1. an O vacancy near the interface of amorphous Al2O3 on monolayer WSe2, 4.1 Å into the amorphous Al2O3 from interface 1, at a site bonded to 4 Al, Fermi level at the VBM of monolayer WSe2, against O2 molecules: HSE06+D3(BJ) (remark: one site in one model; includes a wider rearrangement of the stack; not converged with the cell's size; an unsure charge correction; a lower structure may be missing; not checked against measurements) ΔEf, charge state +2 2.47 eV
2. gaseous Ga(EtCp), name: (ethylcyclopentadienyl)gallium: G0W0@ωB97X-D3(BJ)//ωB97X-D3(BJ) (remark: not checked against measurements) binding energy of occupied level 8, counted from the highest, with levels of like energy grouped 14.3 eV, binding energy of occupied level 9, counted from the highest, with levels of like energy grouped 14.6 eV, binding energy of occupied level 10, counted from the highest, with levels of like energy grouped 15.4 eV, binding energy of occupied level 11, counted from the highest, with levels of like energy grouped 16.7 eV, binding energy of occupied level 12, counted from the highest, with levels of like energy grouped 17.6 eV, binding energy of occupied level 13, counted from the highest, with levels of like energy grouped 18.0 eV
3. an O vacancy with added H near the interface of Al2O3 on GaN(0001), 4.8 Å into the amorphous Al2O3 from interface 1, the Ga face, (0001), of GaN against Al2O3: HSE (remark: one site in one model; one charge is only metastable; the glass itself may hold the carrier; includes a wider rearrangement of the stack; this method missed its lab check) +1/-1 trap level above the GaN valence band edge 3.46 eV
4. Langmuir–Hinshelwood step HCOOH* + F* → HCOO* + HF* on the (321) surface of Mo precovered with 10.8 F per nm², periodic surface cell of 1.11 square nanometres: rev-vdW-DF2 (remark: not checked against measurements) reaction energy with each species adsorbed separately 0.16 eV
5. germanium (100)-(2×1) surface whose dimers each carry one SH and one H, with SH always on the same side of the row, etch step (*Ge)2(*GeH)Ge(SH) + HCl(g) → (*Ge)2(*GeH)GeCl + H2S(g) (HCl replacing SH), at the Ge that loses its 2.27 Å bond, starting from S at 2.27 Å and Ge at 2.45, 2.46, 2.51 Å, 1.28 nm² surface cell: rev-vdW-DF2//r2SCAN+rVV10 (remark: not checked against measurements) E_ads = E(surface + reactant) − E(surface) − E(reactant) -0.37 eV, ΔE_rxn with reactants and products at infinite separation -0.16 eV, ΔE (separated reactants → adsorbed products) -0.37 eV, energy required to desorb the volatile reaction product 0.21 eV
6. non-crystalline Ga-Zn oxide of metal composition Ga:Zn = 1:5, Zn atom (bonded to 4 O; 3.91 Å from the defect) at an O vacancy with one H 2.6 Å away (charge -1; as H on metal; the missing O was bonded to 1 Ga and 2 Zn; the metals nearest to the vacant site are Zn at 1.4 Å, Zn at 1.5 Å, Zn at 1.8 Å, Ga at 2.5 Å and Zn at 2.9 Å): LAK on r2SCAN geometries (remark: such values missed their lab check; a learned potential made the glass; it may ionize in a larger cell; metals trap two of the electrons, and in HSE06 such forms are almost never as stable as charge +1) ⁶⁷Zn quadrupole coupling C_Q (eQV_zz/h) -15.0 MHz
7. β-Si3N4(0001) surface with 6.0 OH and 6.0 NH groups per nm², Cl atom (bonded to B; one of 2 alike) of intact adsorbed BCl3, 0.67 nm⁻² coverage: HSE06 ΔSCF on r2SCAN+rVV10 geometries (remark: its lab check passed, but had no case like this; the surface is metastable, as it has a lower form; a bond of the surface opens) Cl 2p3/2 core-level binding energy (CLBE, from the surface's pre-adsorption vacuum level, aligned to one measured peak) 204.12 eV
8. monoclinic (P21/c) Hf0.5Zr0.5O2 with Sn on 6.25% of the cation sites, clamped to the polar phase's (111) plane at +2% biaxial strain, in its own lowest orientation, one quasi-random Hf15Zr15Sn2O64 cell: DFT-LDA (remark: not checked against measurements) average clamped static dielectric constant 19.4, out-of-plane static permittivity at fixed strain, long axis about 55° and twofold axis about 55° from the film normal, with the normal inside the obtuse monoclinic angle 19.9, ⟨ε∞⟩ 5.29, ε_min^S (static, smallest principal value) 16.6, intermediate principal low-frequency dielectric constant at constant strain, ionic plus electronic 20.3, largest principal static εr at constant strain 21.3
9. bare TiN(100), one impact of a neutral 25 eV Kr atom, incident along the normal, aimed at a point 0.1 Å from the highest Ti atom, on a line that passes 0.10 Å from Ti 0.2 Å below the top and 0.10 Å from N 2.2 Å below the top, slab at 0 K, at the moment of the greatest force on the projectile: PBEsol on r2SCAN geometries (remark: not checked against measurements; one trajectory, not a mean) E_pot − E_pot(slab at rest, projectile at ∞) 11.13 eV
10. Si(100)-(2×1), with one Cl on each dimer atom, I atom (in I3Ti; bonded to Ti; one of 3 alike) of reacted TiI4 (split into ClI3Ti (with Cl from the slab, with no bond to the surface) and I (on Si)), coverage 0.85 per nm²: r2SCAN on r2SCAN+rVV10 geometries (remark: other products may be lower; less sure, as electrons probably drifted into a level that the hole pulls down) QTAIM charge of I in the presence of the core hole, including the hole's charge 0.18 e, increase in the adsorbate's Bader electron population with the core hole (an overestimate of the charge transfer) 0.22
11. gas-phase dissociation GaMe2(iPr-amd)⁻ → GaMe2 + iPr-amd⁻, iPr-amd: N,N'-diisopropylacetamidinato: ωB97M-V//ωB97X-D3(BJ) (remark: not checked against measurements; the ion is at best metastable; a dipole-bound anion wouldn't show in this basis) fragmentation energy at 0 K 1.52 eV
12. aqueous H2O2 oxidation of Si–H in Si(OH)3-H with F⁻ present, 3 extra explicit H2O, preassociated etchant at 1 mol/L, multistep oxidation: ωB97M-V/SMD//B3LYP-D4 (remark: this method missed its lab check) electronic energy of the pre-reaction complex with respect to the separated reactants -61.2 kJ/mol, electronic energy of the first saddle point (Si–O bond making with 3 H transfers) relative to the separated-reactant asymptote 25.7 kJ/mol, electronic energy of the adduct intermediate relative to the separated reactants 1.0 kJ/mol, electronic energy change from the isolated reactants to the product complex -509.7 kJ/mol
13. N_O with added H near the a-Al2O3/a-InGa3Zn2O8 interface, at a depth of 6.3 Å in amorphous InGa3Zn2O8 from interface 1: r²SCAN (remark: one site in one model; the glass itself may hold the carrier; the passivant doesn't stay bonded at the defect; includes a wider rearrangement of the stack; an unsure charge correction; the same calculation in HSE06 missed its lab check) Fermi level above the amorphous InGa3Zn2O8 VBM at which charge states +6 and +5 have equal formation energy 0.62 eV, Fermi level above the amorphous InGa3Zn2O8 VBM at which charge states +5 and 0 have equal formation energy 1.70 eV, Fermi level above the amorphous InGa3Zn2O8 VBM at which charge states +4 and 0 have equal formation energy 1.69 eV
14. cubic GaP, O(P)-V(Ga) complex, charge 0, spin 1, about C3v symmetry, nucleus: Ga with 4 P at 2.36 to 2.37 Å, 4.65 Å from the atom with the most spin, mean of 3 alike: HSE Voronoi atomic spin population ρ -0.001 electrons, net s-electron spin within the atom's projector augmented-wave sphere -0.001 electrons, PAW-sphere p spin population of the atom -0.002 electrons, d-orbital spin population in the atom's PAW sphere 0.001 electrons
15. FeAl in Pm-3m, brittle cleavage parallel to the (100) crystallographic plane, separation between atomic layers spaced 1.42 Å, Fe and Al exposed on the two fracture faces respectively, in-plane cell 5.68 × 5.68 Å with reconstruction: r2SCAN+rVV10 on r2SCAN geometries (remark: not checked against measurements) ideal work of separation to form two relaxed surfaces in the most favorable configuration found with r2SCAN 6.11 J m⁻²
16. the gas-phase abstraction SiH2I2 + CF3 → SiHI2 + CHF3: CCSD(T)//ωB97X-D3(BJ) (remark: the same calculation in ωB97M-V missed its lab check on activation energies; its basis overbinds saddles with such heavy atoms, so the barrier is probably too low) activation enthalpy ΔH‡ at 298 K for the doublet pathway from isolated reactants 16.7 kJ/mol
17. h-BN in P63/mmc, Si(B)-Si(B) complex, at the measured lattice, charge +1, spin 1/2, about C1 symmetry, nucleus: N with 1 B at 1.43 Å and 2 Si at 1.65 to 1.71 Å, 1.71 Å from the atom with the most spin: HSE smallest-magnitude principal value of the ¹⁴N hyperfine tensor 16.0 MHz, ¹⁴N HFC principal value Aii (second largest in magnitude) 16.4 MHz, largest-magnitude principal component of the nitrogen-14 hyperfine interaction 28.3 MHz, part of the ¹⁴N hyperfine constant a_iso due to core-electron spin polarization -3.53 MHz
18. 1L Al2SeTe2 (α-In2Se3 prototype, bottom→top Te-Al-Se-Al-Te), in a form that is polar, but stacked as AbBaC, on the polar form's lattice: DFT-LDA (remark: not checked against measurements; the gap closes away from the polar form, so it's sensitive to the k-mesh) energy relative to the polar phase 18.88 meV per 5-atom cell
19. a single F adatom on bare RuO2(110): transition-state theory on r2SCAN+rVV10 with rev-vdW-DF2's prefactor (remark: this method missed its lab check on barriers; the slab's magnetism may be an artefact) jump rate per path along the easiest diffusion direction at 25 °C 2.6e-08 s⁻¹, jump rate per path along the easiest diffusion direction at 100 °C 0.00031 s⁻¹, jump rate per path along the easiest diffusion direction at 250 °C 14 s⁻¹, jump rate per path along the easiest diffusion direction at 400 °C 5100 s⁻¹
20. monoclinic ZrO2, Cl(O)-Sc(Zr) complex, charge +1, spin 1/2, on the O site with 3 Zr at a mean 2.09 Å, about C1 symmetry, nucleus: O with 2 Zr at 2.18 to 2.26 Å, 1 Sc at 2.30 Å and 1 Cl at 2.40 Å, with the most spin: DD-PBE0 on HSE06 geometries (remark: this charge is never the stable one) ¹⁷O Fermi contact term -44.9 MHz, electron–nuclear dipolar coupling constant T for ¹⁷O (A∥ = A_iso + 2T) -118 MHz, oxygen-17 quadrupole coupling constant (QCC) -13.2 MHz, Voronoi atomic spin population ρ 0.774 electrons
21. hexagonal La2O3, V(O)-H(i) complex, charge +1, at a 6-fold site of O, D3d symmetry: RPBE at r2SCAN's lattice (remark: the H fills the vacancy) H–La separation averaged over 6 neighbours of the defect's hydrogen atom (70-site supercell, single-k-point sampling) 2.803 Å
22. clean rutile SnO2 (110) surface, ordered monolayer of the carboxylic acid C5H10O2 (R-COOH → RCOO* + H*, R = butyl, H* on a surface anion), surface density 2.33 molecules per nm², 1 in each cell: rev-vdW-DF2 (remark: this kind of calculation missed its lab check; sensitive to the slab's thickness; such tilts were far too large) inclination of the molecular tails to the surface normal 85 deg
23. wurtzite GaN in P63mc, Mn on Ga's site next to Sn on Ga's site, charge 0, spin 5/2, about C1 symmetry, nucleus: Ga with 4 N at 1.90 to 1.98 Å, 3.23 Å from the atom with the most spin, the lower in isotropic coupling's size of 2 such: PBEsol on HSE06 geometries (remark: the isotropic part lacks core polarization) isotropic hf interaction constant a of ⁶⁹Ga 12.7 MHz, axial hyperfine coupling constant b of ⁶⁹Ga (with A∥ = a + 2b) 0.72 MHz
24. wurtzite ZnO in P63mc, Si on Zn's site next to Sn on Zn's site, charge +2, Cs symmetry, local vibrational mode: the 2nd highest of 6: RPBE at r2SCAN's lattice (remark: its lab check passed, but had no case like this) harmonic vibrational wavenumber 845 1/cm
25. WS2 in P63/mmc, polytype 2H, shear plane (10-10), shear direction [-12-10], other σij = 0: r2SCAN+rVV10 (remark: past the first instability in r2SCAN+rVV10) gap between the layers (at 14% shear strain) 3.103 Å, gap between the layers (at 17.5% shear strain) 3.094 Å, gap between the layers (at 21% shear strain) 3.078 Å, gap between the layers (at 24.5% shear strain) 3.059 Å, gap between the layers (at 28% shear strain) 3.016 Å
26. C in Fd-3m, Si(C)-H(i) complex, spin state with total moment 0 μB for defect charge +1 and 1 μB for defect charge 0, metastable form of the defect at charge +1: HISS (remark: the pair isn't bound at some charges; such values missed their lab check) relaxation energy in charge state +1, from the equilibrium geometry of charge state 0 0.70 eV, relaxation energy in charge state 0, from the equilibrium geometry of charge state +1 2.52 eV
27. Ni in place of Cu at a Σ5 symmetric tilt grain boundary in FCC Cu (boundary plane (210), tilt axis [001]), 1 Ni atom per 0.14 nm² of GB, loaded normal to the GB at 0 K, lateral dimensions fixed, 30-site bicrystal, minimum width 3.6 Å, GB spacing 12 Å, strain relative to the clean bicrystal length, tension positive: GGA-PBEsol (remark: the boundary hardly binds this guest, so it's unlikely to reach this coverage; not fully relaxed) normal stress at 19.5% elongation 14.5 GPa, normal stress at 21% elongation 14.2 GPa
28. Si2Cl6* dissociating to SiCl2SiCl3* and Cl* on δ-Ni2Si(100) (b < a < c), Ni-terminated and precovered with 22.9 Ni/nm², periodic surface cell of 1.05 square nanometres: r2SCAN+rVV10//rev-vdW-DF2 (remark: the same calculation in rev-vdW-DF2 missed its lab check on clean surfaces' barriers; may include the slab's own magnetism; the saddle is mainly another motion than the bond's breaking) energy barrier for the surface reaction from the adsorbed initial state 0.06 eV, transition-state level on the energy profile, with the gas-phase reactant as zero -1.48 eV
29. hydroxylated α-cristobalite SiO2(101) (single silanols, 4.9 OH/nm²), band of the O-H stretch of hydrogen-bonded OH bonded to Si (the lower in wavenumber of 2 such; one mode per cell) at the reacting site before the step Zr-O-H* + HfCl4 → Zr-O-HfCl3* + HCl (earlier: ZrCl4 binds at O-H and loses Cl as HCl, then H2O replaces the grafted group's Cl with OH, releasing HCl (three times)), slab model with a cell area of 1.6 nm²: GGA-PBEsol (remark: not checked against measurements) out-of-plane IR intensity per cell 140 km/mol
30. Ge–O bond breaking by HF(aq) in the oxide of SiGe modeled as a Ge(OH)3-OSiH3 cluster, etchant 1 mol dm⁻³, 1 additional explicit solvent water, associative mechanism: B3LYP-D4/C-PCM (remark: this method missed its lab check) Gibbs free energy rise ΔG (25 °C, between the two barrier-defining points of ωB97M-V) 52.6 kJ/mol
31. CH3OH coadsorbed with acac on Ru(10-15) (acac preadsorbed at 1.8 nm⁻²), 1.69 nm² cell, acac: acetylacetonate: RPBE//rev-vdW-DF2 (remark: the same calculation in rev-vdW-DF2 missed its lab check on clean surfaces; the clean surface's cell may differ in width) weakening of adsorption relative to the clean surface (positive if weaker) -0.11 eV
32. non-crystalline In-Ga oxide of metal composition In:Ga = 3:1, O atom (bonded to 3 In and 1 Ga; 2.66 Å from the defect) at an O vacancy holding two H (charge 0; as two H on metals; the missing O was bonded to 2 In and 2 Ga; nearest metals Ga at 1.8 Å, In at 2.3 Å, Ga at 2.5 Å, In at 2.6 Å and Ga at 3.5 Å): r²SCAN (remark: not checked against measurements; a learned potential made the glass; with the core hole its sign may differ) ΔEB(O 1s, initial state) with respect to the pristine-film O average 0.00 eV, initial-state O 1s core-level binding energy shift relative to the same atom in the defect-free structure 0.03 eV